First-principles data

Formula, Space group, Case, Theory, Remark, Result
monoclinic BiSb3O8, "C2, No. 5", (001) plane strained biaxially by +2%, DFT-r2SCAN, -, energy relative to the unstrained structure 7.611 meV/atom; average in-plane stress (tensile positive) 4.584 GPa
trigonal Cd4Hg2STe5, "P3m1, No. 156", (0001) plane strained biaxially by -2%, DFT-r2SCAN, -, energy relative to the unstrained structure 6.062 meV/atom; average in-plane stress (tensile positive) -1.488 GPa
trigonal GaAlSeS, "P3m1, No. 156", (0001) plane strained biaxially by -2%, PET-OMAD-S+D3(BJ) (machine-learned potential), -, energy relative to the unstrained structure 7.025 meV/atom; average in-plane stress (tensile positive) -2.711 GPa
In3GaAs3Sb, Pm, +1.5% uniaxial strain along [001], DFT-HSE06, -, energy relative to the unstrained structure 1.632 meV/atom; stress along the uniaxial loading direction (positive for tension) 1.222 GPa
trigonal Ga2BP3, "P3m1, No. 156", -1.2% uniaxial strain parallel to [0001], DFT-r2SCAN, -, energy relative to the unstrained structure 1.852 meV/atom; stress along the uniaxial loading direction (positive for tension) -2.849 GPa
Ti, P6/mmm, "+2.4% uniaxial strain along [1-100], other dimensions held", PET-MAD-S 1.6 (machine-learned potential), -, energy relative to the unstrained structure 5.421 meV/atom; stress along the uniaxial loading direction (positive for tension) 4.146 GPa
tetragonal gallium aluminum nitride (GaAlN2), "I-42d, No. 122", (100) plane strained biaxially by +0.8%, DFT-PBEsol, -, energy relative to the unstrained structure 1.003 meV/atom; average in-plane stress (tensile positive) 2.055 GPa
tetragonal Zn2SSe, "I-42d, No. 122", "(110) biaxial strain, ε_∥ = +1%, ε_⊥ = 0", Stillinger-Weber (force field), -, energy relative to the unstrained structure 2.567 meV/atom; average in-plane stress (tensile positive) 1.881 GPa
rhombohedral zinc selenide, "R3m, No. 160", (0001) plane strained biaxially by +1%, Stillinger-Weber (force field), -, energy relative to the unstrained structure 1.601 meV/atom; average in-plane stress (tensile positive) 1.142 GPa
HgP2, Pna21, -0.75% uniaxial strain along [001], DFT-PBEsol, -, energy relative to the unstrained structure 0.257 meV/atom; stress along the uniaxial loading direction (positive for tension) -0.483 GPa
monoclinic lithium mercury bromide (LiHgBr3), "C2/m, No. 12", "(001) biaxial strain, ε_∥ = +1%, ε_⊥ = 0", rVV10, -, energy relative to the unstrained structure 0.635 meV/atom; average in-plane stress (tensile positive) 0.339 GPa
tetragonal digallium pentatelluride, "I4/m, No. 87", +2.25% uniaxial strain parallel to [100], DFT-PBEsol, -, energy relative to the unstrained structure 1.755 meV/atom; stress along the uniaxial loading direction (positive for tension) 0.958 GPa
orthorhombic zinc monoarsenide, "Pbca, No. 61", "uniaxially strained by -2.4% along [010], zero transverse strain", PET-MAD-S 1.6 (machine-learned potential), -, energy relative to the unstrained structure 4.990 meV/atom; stress along the uniaxial loading direction (positive for tension) -3.453 GPa
fluorite-type strontium chloride, -, (001) plane strained biaxially by -1.5%, optB88-vdW, -, energy relative to the unstrained structure 3.364 meV/atom; average in-plane stress (tensile positive) -1.287 GPa
tetragonal tantalum phosphide, "I4_1md, No. 109", -1.6% uniaxial strain parallel to [110], WC, -, energy relative to the unstrained structure 5.302 meV/atom; stress along the uniaxial loading direction (positive for tension) -6.843 GPa
tetragonal Mg2Zn2SeTe3, "P-4m2, No. 115", "[100], [001] shear strain component = +1.5%", DFT-PBEsol, -, energy relative to the unstrained structure 0.383 meV/atom; shear stress 0.284 GPa
NbPtGa, F-43m, +1% uniaxial strain along [001], PET-OMAD-S (machine-learned potential), -, energy relative to the unstrained structure 0.713 meV/atom; stress along the uniaxial loading direction (positive for tension) 1.259 GPa
orthorhombic K2MgH3F, "Immm, No. 71", (001) plane strained biaxially by +1%, DFT-r2SCAN, -, energy relative to the unstrained structure 0.690 meV/atom; average in-plane stress (tensile positive) 0.698 GPa
rock-salt tantalum carbide, -, +3% uniaxial strain parallel to [110], DFT-PBEsol, doubtful, energy relative to the unstrained structure 13.76 meV/atom
SrTiSi2O7, Cmcm, +0.75% uniaxial strain along [001], DFT-PBEsol, -, energy relative to the unstrained structure 0.530 meV/atom; stress along the uniaxial loading direction (positive for tension) 1.824 GPa
SnSi6C, P-42m, -2.4% biaxial strain in the (001) plane, BLYP, -, energy relative to the unstrained structure 11.51 meV/atom; average in-plane stress (tensile positive) -4.047 GPa
LiAgGa2Te4, I-4, +1.2% uniaxial strain along [110], DFT-r2SCAN, -, energy relative to the unstrained structure 0.541 meV/atom; stress along the uniaxial loading direction (positive for tension) 0.474 GPa
rhombohedral tin zirconium chloride (SnZrCl6), "R-3, No. 148", +1.6% uniaxial strain parallel to [0001], DFT-PBEsol, -, energy relative to the unstrained structure 0.458 meV/atom; stress along the uniaxial loading direction (positive for tension) 0.335 GPa
Ti2Pt2GeSi, P-4m2, +2.4% biaxial strain in the (001) plane, SevenNet-l3i5 (machine-learned potential), -, energy relative to the unstrained structure 8.533 meV/atom; average in-plane stress (tensile positive) 3.244 GPa
PtTe2, P-3m1, "+1% uniaxial strain along [11-20], other dimensions held", PET-OMat-S (machine-learned potential), -, energy relative to the unstrained structure 1.145 meV/atom; stress along the uniaxial loading direction (positive for tension) 1.379 GPa
lithium niobate-type magnesium titanate, -, (10-10) plane strained biaxially by -1%, DFT (LDA), -, energy relative to the unstrained structure 2.066 meV/atom; average in-plane stress (tensile positive) -3.368 GPa
ε-titanium monoxide, -, (10-10) plane strained biaxially by -0.8%, PET-MAD-S 1.6 (machine-learned potential), -, energy relative to the unstrained structure 1.981 meV/atom; average in-plane stress (tensile positive) -3.851 GPa
orthorhombic tin dioxide, "Pbca, No. 61", "(001) biaxial strain, ε_∥ = +1.5%, ε_⊥ = 0", optPBE-vdW, -, energy relative to the unstrained structure 5.063 meV/atom; average in-plane stress (tensile positive) 4.365 GPa
Ba3Sc2ZrO9, P-3m1, +1.5% biaxial strain in the (11-20) plane, MACE-MPA-0 (machine-learned potential), -, energy relative to the unstrained structure 3.989 meV/atom; average in-plane stress (tensile positive) 2.755 GPa
alpha-lithium oxide, -, (110) plane strained biaxially by +2.4%, DFT-r2SCAN, -, energy relative to the unstrained structure 5.573 meV/atom; average in-plane stress (tensile positive) 4.470 GPa
In2AlGaSe4, P1, +1.6% biaxial strain in the (001) plane, DFT-r2SCAN, -, energy relative to the unstrained structure 2.135 meV/atom; average in-plane stress (tensile positive) 0.782 GPa
monoclinic Be2Zn2TeSe3, "Pm, No. 6", (100) plane strained biaxially by -2%, PET-MAD-S 1.6 (machine-learned potential), -, energy relative to the unstrained structure 7.704 meV/atom; average in-plane stress (tensile positive) -3.002 GPa